{"compound": "tetragonal Rb₂N₃I", "space_group": "P4/mbm", "system": "(100) slab, 15.5 Å film", "method": "hybrid DFT (HSE06)", "calculated band gap [eV]": 4.87}
{"compound": "rhombohedral SiGe", "space_group": "R3m", "system": "neutral antisite Si on the Ge sublattice (SiGe) (site 4 of 8), 48-atom cell, Si-rich", "method": "PET-MAD-S 1.6 (machine-learned potential)", "formation energy [eV]": -0.01}
{"compound": "V2WSi6", "space_group": "C222", "system": "(001) surface, 6.4 Å film", "method": "MACE-MPA-0 (machine-learned potential)", "surface energy [J/m2]": 1.85}
{"compound": "tetragonal NiRhSi₂", "space_group": "P4mm", "method": "DFT (r2SCAN)", "formation energy [eV/atom]": -0.57}
{"compound": "rhombohedral ZnNi₂Co", "space_group": "R3̄m", "method": "DFT (LDA)", "magnetic moment [μB/atom]": 0.57}
{"compound": "monoclinic B₄PAs₂Sb", "space_group": "Cm", "system": "(010) slab, 8.5 Å film", "method": "hybrid DFT (HSE06)", "calculated smallest direct gap [eV]": 1.429}
{"compound": "monoclinic Hg₃Cd₂S₂Te₃", "space_group": "Cm", "method": "SG4", "volume [Å³/atom]": 30.5}
{"compound": "thortveitite-type In₂Si₂O₇", "system": "Rh substituting for In (RhIn), 1 in 8", "method": "hybrid DFT (HSE06)", "lattice constant a [Å]": 6.590, "lattice constant b [Å]": 8.599, "lattice constant c [Å]": 4.692, "mean distance from the doped site to its 6 nearest neighbours [Å]": 2.057, "change in volume per atom [%]": -1.519}
{"compound": "rhombohedral ZnCd₂MgTe₄", "space_group": "R3m", "method": "DFT (r2SCAN)", "lattice constant a [Å]": 4.538, "lattice constant c [Å]": 44.64}
{"compound": "monoclinic Sn₂Au₃Ge₂", "space_group": "C2/m", "system": "(001) slab, 12.5 Å film", "method": "DFT (r2SCAN)", "density of states within about 0.2 eV of the Fermi level [states/eV per atom]": 0.423}
{"compound": "tetragonal AlNi₂Ti₂", "space_group": "P4/mbm", "system": "Cu substituting for Ni (CuNi), 1 in 12", "method": "r2SCAN+rVV10", "density of states within about 0.4 eV of the Fermi level [states/eV per atom]": 0.617}
{"compound": "tetragonal Zn₄MgSr₂Si₃", "space_group": "P4̄m2", "system": "neutral vacant Sr site (VSr), 30-atom cell, from the pure elements", "method": "BEEF-vdW", "remark": "doubtful: it includes the strain energy of another functional's geometry", "formation energy [eV]": 2.76}